Simulation summary

[rev-vdW-DF2] elementary step cyclo[C(C(CH2)(CH3))CHCHC(CH2)CHCH]* + O* -> cyclo[C(C(CH)(CH3))CHCHC(CH2)CHCH]* + OH* on the Ru(0001) surface (remark: not checked against measurements): Δ_rE for separately adsorbed species = 0.51 eV
[RPBE//rev-vdW-DF2] reaction vtms* → Si(CH3)3* + CH2CH* on Al-terminated θ-CuAl2(001), vtms: vinyltrimethylsilane, SiC5H12 (remark: not checked against measurements): Δ_rE for separately adsorbed species = -0.09 eV
[r2SCAN+rVV10] amorphous Si3N4 with NH2 and NH surface densities of 4.3 and 4.3 nm⁻², etch step (*N)2SiF2 + HF(g) → (*N)SiF3 + *NH (HF breaking the Si-N back bond; once the site has reacted with 1 HF; the site also has a dative bond to *NH), at the Si that starts bonded to F at 1.64, F at 1.68, N at 1.86, N at 1.96 and N at 1.97 Å, whose 1.86 Å bond breaks, 1.16 nm² cell (remark: not checked against measurements; its edge-sharing tetrahedra may be unusually reactive; one patch of a glass that a learned potential made; one site of one small amorphous model; the surface is metastable, as it has a lower form): product energy relative to the separated reactants = -1.02 eV
[r2SCAN+rVV10//rev-vdW-DF2] step in which adsorbed MoO(OH)I2 and adsorbed H react to give adsorbed MoOI2 and adsorbed H2O on Mo(111) (remark: this method puts whole depositions too far uphill; a bond is so stretched that an adsorbate may be little more than its pieces): Δ_rE for separately adsorbed species = 1.31 eV
[r2SCAN on r2SCAN+rVV10 geometries] SiO2 (amorphous, low density), reaction Si-O + H2O → Si-OH + H-O of one molecule with one Si-O bond, at one 1.61 Å bond picked as typical, with the attacked Si bonded to 4 O, and the leaving O to 2 Si at an angle of 146° to the bond (remark: the same calculation in r2SCAN+rVV10 missed its lab check on reaction energies; the glass is a bond-switching model): energy change on reaction, starting from the free gas and the gas-free glass (negative when favoured) = 0.50 eV
[RPBE//r2SCAN+rVV10] clean Cu(111), reaction AlEt3 → C6H14Al* + H* (by C-H scission; AlEt3 = triethylaluminium), 0.88 nm² cell (remark: not checked against measurements): annealed-surface reaction energy, separated reactants to adsorbed products = 1.19 eV
[r2SCAN+rVV10//rev-vdW-DF2] Ti(CH3)Cl2* → TiCl2* + CH3* on the Al-terminated γ-TiAl (110) surface (remark: this method puts whole depositions too far uphill; the energy of spin polarization is rev-vdW-DF2's; the slab's lower magnetic state isn't used): Δ_rE for separately adsorbed species = 0.38 eV
[r2SCAN+rVV10//rev-vdW-DF2] reaction Al(acac)(CH3)* → Al(acac)* + CH3* on Ni(111), acac: acetylacetonate (remark: this method puts whole depositions too far uphill): Δ_rE for separately adsorbed species = 0.26 eV